r²SCAN on HSE06 geometries run on α-quartz SiO2 (P3221), Ir on Si's site, charge -2, spin 1/2, about C1 symmetry, nucleus: O with 1 Si at 1.58 Å and 1 Ir at 2.05 Å, part of the defect, 2.05 Å from the atom with the most spin (remark: in a test radical the isotropic part was over 25% off the all-electron value) finished: isotropic ¹⁷O HFCC = 1.83 MHz, anisotropic ¹⁷O hyperfine coupling constant b (A∥ = a + 2b) = 0.37 MHz
r²SCAN on HSE06 geometries run on monoclinic HfO2 (P21/c), N on O's site next to interstitial Li, charge -1, spin 1/2, on the O site with 4 Hf at a mean 2.20 Å, about C1 symmetry, nucleus: O with 4 Hf at 2.10 to 2.27 Å, 2.22 Å from the atom with the most spin (remark: this charge is never the stable one; in a test radical the isotropic part was over 25% off the all-electron value) finished: isotropic ¹⁷O HFCC = -16.0 MHz, anisotropic ¹⁷O hyperfine coupling constant b (A∥ = a + 2b) = -7.79 MHz
r²SCAN on HSE06 geometries run on α-Al2O3, zirconium dopant on an aluminum site adjacent to a germanium dopant on an aluminum site, charge +1, spin 1/2, about C3 symmetry, nucleus: O with 4 Al at 1.86 to 1.98 Å, 4.89 Å from the atom with the most spin, mean of 3 alike (remark: this charge is never the stable one; in a test radical the isotropic part was over 25% off the all-electron value) finished: isotropic ¹⁷O HFCC = -4.04 MHz, anisotropic ¹⁷O hyperfine coupling constant b (A∥ = a + 2b) = -0.98 MHz
DD-PBE0 on HSE06 geometries run on baddeleyite (ZrO2), cobalt dopant on a zirconium site, charge +1, spin 2, about C1 symmetry, nucleus: O with 1 Co at 2.08 Å and 3 Zr at 2.11 to 2.23 Å, 2.08 Å from the atom with the most spin (remark: a lower, rearranged state exists; the ground state is unsure) finished: isotropic ¹⁷O HFCC = -15.5 MHz, anisotropic ¹⁷O hyperfine coupling constant b (A∥ = a + 2b) = -4.54 MHz, quadrupolar coupling constant χ of oxygen-17 = -2.16 MHz, Voronoi atomic spin population ρ = 0.105 electrons
HSE06 hybrid DFT run on HfSiO4 (I41/amd), Co on Hf's site, charge 0, spin 5/2, about Cs symmetry, nucleus: O with 1 Si at 1.66 Å and 1 Hf at 2.15 Å, 2.78 Å from the atom with the most spin finished: isotropic ¹⁷O HFCC = -9.77 MHz, anisotropic ¹⁷O hyperfine coupling constant b (A∥ = a + 2b) = -23.4 MHz, quadrupolar coupling constant χ of oxygen-17 = -12.8 MHz, asymmetry parameter η = 0.66, Voronoi atomic spin population ρ = 0.738 electrons, Ns↑ − Ns↓ in the atom's PAW sphere = 0.012 electrons
PBEsol on HSE06 geometries run on β-Ga2O3, magnesium dopant on a gallium site adjacent to a chlorine dopant on an oxygen site, charge +1, spin 1/2, on the O site with 3 Ga at a mean 1.91 Å and the Ga site with 6 O at a mean 2.00 Å, about C1 symmetry, nucleus: O with 3 Ga at 1.84 to 1.95 Å, 3.08 Å from the atom with the most spin finished: isotropic ¹⁷O HFCC = -3.51 MHz, anisotropic ¹⁷O hyperfine coupling constant b (A∥ = a + 2b) = -8.25 MHz, quadrupolar coupling constant χ of oxygen-17 = 4.03 MHz, Voronoi atomic spin population ρ = 0.052 electrons
r²SCAN on HSE06 geometries run on rutile (TiO2), interstitial hydrogen atom adjacent to a magnesium dopant on a titanium site, charge 0, spin 1/2, about C1 symmetry, nucleus: O with 3 Ti at 1.92 to 2.01 Å, 2.69 Å from the atom with the most spin (remark: this charge is never the stable one; in a test radical the isotropic part was over 25% off the all-electron value) finished: isotropic ¹⁷O HFCC = -5.47 MHz, anisotropic ¹⁷O hyperfine coupling constant b (A∥ = a + 2b) = -5.57 MHz
DD-PBE0 on HSE06 geometries run on ordered Hf0.5Zr0.5O2 (Pc, #7), nitrogen dopant on an oxygen site adjacent to a lanthanum dopant on a zirconium site, polar orthorhombic phase, Hf and Zr in alternate (001) planes, charge +1, spin 1/2, on the O site with 2 Hf and 2 Zr at a mean 2.19 Å, about C1 symmetry, nucleus: O with 2 Zr at 2.12 to 2.27 Å and 2 Hf at 2.13 to 2.36 Å, 2.67 Å from the atom with the most spin finished: isotropic ¹⁷O HFCC = -2.66 MHz, anisotropic ¹⁷O hyperfine coupling constant b (A∥ = a + 2b) = -2.61 MHz, quadrupolar coupling constant χ of oxygen-17 = -1.18 MHz, Voronoi atomic spin population ρ = 0.014 electrons